We ran r²SCAN on tetragonal AgMgCa4 in P4/mmm and found that its bare Drude plasma energy is 4.53 eV, its minimum Drude plasma frequency over polarization directions is 4.30 eV, its energy of the lowest-lying plasmon is 9.64 eV, its LSPR quality factor −ε′/ε″ (λ = 633 nm) is 2.3, its opaque-surface solar absorptance α_sol is 26 % and its visible transmittance T_vis at a film thickness of 10 nm is 62 %.

We ran r²SCAN on monoclinic Zn3Pd4Zr2 in C2/m and found that its bare Drude plasma energy is 3.26 eV, its minimum Drude plasma frequency over polarization directions is 2.30 eV, its energy of the lowest-lying plasmon is 12.76 eV, its LSPR quality factor −ε′/ε″ (λ = 633 nm) is 0.02, its opaque-surface solar absorptance α_sol is 43 % and its visible transmittance T_vis at a film thickness of 10 nm is 25 %.

When Ca2Au6Si in Fm-3m is calculated with r²SCAN, the bare Drude plasma energy is 6.40 eV, the energy of the lowest-lying plasmon is 10.81 eV, the LSPR quality factor −ε′/ε″ (λ = 633 nm) is 0.71, the opaque-surface solar absorptance α_sol is 25 %, the visible transmittance T_vis at a film thickness of 10 nm is 28 % and the average imaginary part of the interband relative permittivity (800–2500 nm) is 33.

When tetragonal Al8Fe4U in I4/mmm is calculated with r²SCAN, the bare Drude plasma energy is 2.45 eV, the energy of the lowest-lying plasmon is 17.24 eV, the LSPR quality factor −ε′/ε″ (λ = 633 nm) is 0.01, the opaque-surface solar absorptance α_sol is 43 %, the visible transmittance T_vis at a film thickness of 10 nm is 22 % and the average imaginary part of the interband relative permittivity (800–2500 nm) is 40.

When rhombohedral InY2P in R-3m is calculated with r2SCAN+rVV10, the bare Drude plasma energy is 3.95 eV, the minimum Drude plasma frequency over polarization directions is 3.20 eV, the energy of the lowest-lying plasmon is 14.04 eV, the opaque-surface solar absorptance α_sol is 54 %, the visible transmittance T_vis at a film thickness of 10 nm is 34 % and the width of the photon-energy range with hyperbolic dispersion is 0.00 eV.

When hexagonal close-packed elemental magnesium is calculated with r²SCAN, the bare Drude plasma energy is 7.38 eV, the minimum Drude plasma frequency over polarization directions is 7.17 eV, the energy of the lowest-lying plasmon is 10.98 eV, the LSPR quality factor −ε′/ε″ (λ = 633 nm) is 4.0, the opaque-surface solar absorptance α_sol is 10 % and the visible transmittance T_vis at a film thickness of 10 nm is 25 %.

When orthorhombic CuIrRhHf in Pmmm is calculated with r²SCAN, the bare Drude plasma energy is 4.37 eV, the minimum Drude plasma frequency over polarization directions is 3.43 eV, the energy of the lowest-lying plasmon is 13.63 eV, the opaque-surface solar absorptance α_sol is 43 %, the visible transmittance T_vis at a film thickness of 10 nm is 13 % and the width of the photon-energy range with hyperbolic dispersion is 0.00 eV.

We ran r²SCAN on tetragonal Pd3IrSc2Ge4 in P-4m2 and found that its bare Drude plasma energy is 4.05 eV, its minimum Drude plasma frequency over polarization directions is 3.87 eV, its energy of the lowest-lying plasmon is 16.89 eV, its LSPR quality factor −ε′/ε″ (λ = 633 nm) is 0.10, its opaque-surface solar absorptance α_sol is 42 % and its visible transmittance T_vis at a film thickness of 10 nm is 24 %.